First-principles data

Within HSE06 hybrid DFT, Mo2Co2PtNi (P4/mmm) is found to have a density of states N(E) averaged over approximately EF ± 0.2 eV of 0.520 states/eV per atom.

Within PET-OMat-S (machine-learned potential), Mn3HgTe4 (P1) is found to have a Voigt–Reuss–Hill shear modulus of 11.15 GPa, a Hill-averaged Young's modulus of 30.15 GPa, a Poisson's ratio (Voigt–Reuss–Hill average) of 0.352, a longitudinal wave speed cL in a polycrystal of 2.982 km s⁻¹, a vt (polycrystal) of 1.426 km s⁻¹ and a θD^el of 148.6 K.

Within DFT (PBEsol), RbKPo (I-4m2) is found to have a static dielectric constant κ of 6.4.

CaAl2Te4 (I422) was studied in r2SCAN meta-GGA, where its formation energy from the elements equals -0.91 eV/atom.

Nb3In (Pm-3n) (at p = 3 GPa) was studied in HSE06 hybrid DFT (remark: doubtful: differences from other cells or methods may come from unequal k-meshes, smearings or other settings), where its density of states N(E) averaged over approximately EF ± 0.2 eV equals 1.225 states/eV per atom.

Cu3Si (Cmmm) was studied in BEEF-vdW, where its theoretical band gap equals 0.00 eV.

BiSb3P4S4 (P1) was studied in MACE-MPA-0+D3(BJ) (machine-learned potential) (remark: without LO-TO splitting), where its highest optical phonon frequency at Γ equals 415 1/cm.

Within BEEF-vdW, ScZrSnN (P-6m2) is found to have a density of states N(E) averaged over approximately EF ± 0.2 eV of 0.374 states/eV per atom.

Sr4BeCdP2As2 (Pm) was studied in DFT (PBEsol) (remark: without LO-TO splitting), where its highest optical phonon frequency at Γ equals 627 1/cm.

YIn2Ga2 (I4/mmm) was studied in N12, where its density of states N(E) averaged over approximately EF ± 0.2 eV equals 0.398 states/eV per atom.

Within HSE06 hybrid DFT, Ag4IrCu (I422) is found to have a density of states N(E) averaged over approximately EF ± 0.2 eV of 0.262 states/eV per atom.

SnPb3C2Ge2 (Pmm2) was studied in r2SCAN meta-GGA, where its lowest zone-center optical phonon frequency (negative if imaginary) equals 31.06 1/cm.

NbRh5 (Cmmm) (-2.4% (001) biaxial strain) was studied in HISS, where its average volume per atom equals 13.5 A^3/atom.

Within r2SCAN meta-GGA, Cs2Pd2PtSe4 (Fmmm) (-0.75% (010) biaxial strain) is found to have an energy difference ΔE with respect to the unstrained lattice of 0.362 meV per atom and a ⟨σ∥⟩ (tension positive) of -0.259 GPa.

HfTi2Fe2OsAl6 (Cm) was studied in HISS, where its theoretical band gap equals 0.84 eV.

NbVAg8 (Cmmm) was studied in PET-OMat-S (machine-learned potential), where its bulk modulus K equals 102 GPa.

Within HSE06 hybrid DFT, Lu3Cu2AgO6 (C2/m) is found to have a formation energy from the elements of -2.44 eV/atom.

HfTiN2O (I4mm) (-1.6% (110) biaxial strain) was studied in r2SCAN meta-GGA, where its static dielectric constant κ equals 21.4.

SrMgTe2 (R-3m) was studied in r2SCAN meta-GGA, where its lowest zone-center optical phonon frequency (negative if imaginary) equals 80.85 1/cm, its lattice thermal conductivity (κxx + κyy + κzz)/3 at 300 K equals 1.974 W/mK, its lattice contribution to the thermal conductivity normal to the c axis at 300 K equals 1.684 W/mK, its lattice thermal conductivity parallel to c (300 K) equals 2.553 W/mK and its isotopically pure lattice thermal conductivity κ_pure at 300 K, averaged over x, y and z equals 1.995 W/mK.

Within GFN1-xTB (tight binding), Al3P2As (Imm2) (remark: without LO-TO splitting) is found to have a highest optical phonon frequency at Γ of 402 1/cm.

NbIn2 (P4/mmm) was studied in PET-MAD-S 1.6 (machine-learned potential), where its formation energy from the elements equals -0.11 eV/atom.

Within DFT (PBEsol), LaP2O4I (P4/mmm) is found to have a density of states N(E) averaged over approximately EF ± 0.2 eV of 0.221 states/eV per atom.

Within r2SCAN meta-GGA, LaAlSeS (Pm) (remark: doubtful) is found to have a directionally averaged hole effective mass (harmonic mean) of 1.105 mₑ.

Experiment gives Ti2GaN (hexagonal) a bulk modulus of 189 GPa (from compression to about 50 GPa). Ti2GaN (R3m) was studied in MACE-MPA-0 (machine-learned potential), where its bulk modulus K equals 148 GPa.

ordered Cd0.75Zn0.25Te (Amm2) (-1.5% [100] uniaxial strain) was studied in bond-order (force field) (remark: without LO-TO splitting), where its highest optical phonon frequency at Γ equals 225 1/cm.

Within MACE-MPA-0 (machine-learned potential), SrPtGeSi2 (Fmm2) is found to have a maximum phonon frequency at Γ (simulation cell) of 360.7 1/cm.

ordered In0.2Ga0.6Al0.2N (R3m) was studied in r2SCAN+D3(BJ)+SOC, where its average volume per atom equals 11.9 A^3/atom.

Within rev-vdW-DF2, SnS2 (R-3m) (+0.8% (0001) biaxial strain) is found to have an average volume per atom of 23.4 A^3/atom.

Within B1WC, Sr2SH2 (I4/mmm) is found to have a theoretical minimum vertical band gap of 3.706 eV.

SrCaLa2Pt (P4/mmm) was studied in DFT (PBEsol), where its ρ(300 K) equals 80.9 μΩ·cm.

TiVNi (I4mm) was studied in DFT (PBEsol), where its average volume per atom equals 13.0 A^3/atom.

Cs3PS3 (R3m) (-0.75% [1-100] uniaxial strain) was studied in BLYP (remark: doubtful: it relaxed to a cell whose proportions differ from the given one's by over 8%), where its energy difference ΔE with respect to the unstrained lattice equals 0.033 meV per atom and its σ (uniaxial, tension positive) equals -0.047 GPa.